First-principles data

Cu2 In2 S1 Se3 in C2, no. 5 by r2SCAN+rVV10 => κph,a (300 K, r2SCAN BTE) 7.34 W m-1 K-1, κph(300 K) parallel to b from the Peierls–Boltzmann equation at the r²SCAN level 6.78 W m-1 K-1, c-axis lattice thermal conductivity at room temperature from the Boltzmann transport equation with r2SCAN 6.94 W m-1 K-1, κ-weighted median phonon MFP (r2SCAN, BTE, 300 K) 245.7 nm, direction-averaged phonon thermal conductivity of the isotopically pure crystal at room temperature from the Boltzmann transport equation with r2SCAN 7.05 W m-1 K-1, relative weight of four-phonon processes in the scattering of heat-conducting phonons at room temperature from r2SCAN with van der Waals interactions 18.7 %
CaNdAlO4 in I4mm, (101) surface by r2SCAN => surface formation energy 1.58 J m-2
Be1 Ca2 O7 Si2 in P-42₁m, no. 113, (201) surface plane by r2SCAN => surface formation energy 1.17 J m-2
NbO(PO4) in P4/nmm by HSE06 => calculated band-gap energy 4.99 eV
Ba1 Ge1 Na2 O4 in I-42m, no. 121 by r2SCAN => heat of formation -2.23 eV atom⁻¹
defect chalcopyrite ZnAl₂Se₄ by ensemble Monte Carlo (on r2SCAN's valleys corrected by HSE06) => electron velocity roll-off from the peak field Ep to 2E_p 17 %, electron peak velocity v_peak 1.48 10⁷ cm/s, field required for 90% of maximum electron velocity 43 kV/cm, electron drift mobility in the field direction from Monte Carlo simulation 490 cm2/V·s, average electron energy at 100 kV/cm 0.301 eV, electron ⟨v⟩ over the first 50 nm travelled at F = 100 kV/cm 1.92 10⁷ cm/s
β-Li₂BeSiO₄ by HSE06 => static relative permittivity 6.2
Er₅Bi₂ intermetallic in Cmcm, no. 63 by r2SCAN+rVV10 => volume 28.4 Å^3/atom